Compound, Space group, System, Method, Remark, Result
Ga3Co2Mn, "P4/mmm, no. 123", -, DFT (r2SCAN), -, enthalpy of formation -0.20 eV per atom
AuRb4I2Cl, "Imma, no. 74", -, hybrid DFT (HSE06), -, mean atomic volume 46.4 Å³ per atom
CrAsSe4, "C2/m, no. 12", up-up-down magnetic order, rev-vdW-DF2, -, theoretical band gap E_g 0.00 eV
CoAu4Mg3, I4/mmm, -, DFT (PBEsol), -, enthalpy of formation -0.36 eV per atom
Cs3AgH4, Imm2, -, DFT (r2SCAN), -, unit-cell parameter a 6.488 Å; b lattice parameter 9.127 Å; c-axis length 6.869 Å; density ρ 4.169 g/cm^3; mean distance to the closest neighbouring atom 2.239 Å
palladium monotelluride (PdTe), "Fm-3m, no. 225", -, PET-OMat-S (machine-learned potential), without LO-TO splitting, ω_max(Γ) 129 cm-1
TiPtNiHg, I-4m2, -, SevenNet-0 (machine-learned potential), doubtful: it relaxed to a cell whose proportions differ from the given one's by over 8%, shear modulus (VRH average) 35.11 GPa; Hill-averaged Young's modulus 98.67 GPa; second-order elastic constant C11 206.9 GPa; second-order elastic constant C12 136.7 GPa; second-order elastic constant C13 170.4 GPa; second-order elastic constant C33 211.3 GPa
In3ZnAsTe4, "P1, no. 1", "39% unlike-species pairs, P1 ordering", DFT (PBEsol), -, enthalpy of formation -0.28 eV per atom
Al3CuRh4, "Pmmm, no. 47", P = 1.5 GPa, DFT-LDA, -, average DOS within approximately ±0.2 eV of the Fermi level 0.419 states/eV per atom
Zn2PbCs2S4, "C2/m, no. 12", -, r²SCAN-L, -, mean atomic volume 27.7 Å³ per atom
B19 PtV, "Pmma, no. 51", P = 5 GPa, TPSS, -, average DOS within approximately ±0.2 eV of the Fermi level 0.974 states/eV per atom; mean carrier speed at the Fermi energy 3.246 10⁵ m/s
C12H12N2Te2, P-1, -1.2% uniaxial strain along [001], DD-RSH-CAM, -, theoretical band gap E_g 3.12 eV
Pt2PdMg4, "R-3m, no. 166", -, MACE-MPA-0 (machine-learned potential), -, second-order elastic constant C44 35.26 GPa; Voigt-Reuss-Hill Poisson ratio ν_VRH 0.301; polycrystalline longitudinal sound velocity 4.063 km s⁻¹; v_t (polycrystal) 2.167 km s⁻¹; elastic-constant Debye temperature T_D 275.4 K
Pt6FeCr, "P4/mmm, no. 123", -, DFT (PBEsol), -, magnetic moment 0.89 μ_B/atom
MoLi2S4, "Fd-3m, no. 227", -, PET-OMAD-S (machine-learned potential), -, mean atomic volume 19.4 Å³ per atom
C3H10Cl2N2O4, "P-1, no. 2", -, TASK, -, hole effective mass (harmonic mean over directions) 4.076 m₀